Computed values

Formula  Space group  Case  Functional  Formation energy [eV]
gallium(III) oxide  P6_3/mmc  neutral argon interstitial, 40-atom supercell, O-rich conditions  HSE06 hybrid DFT  9.14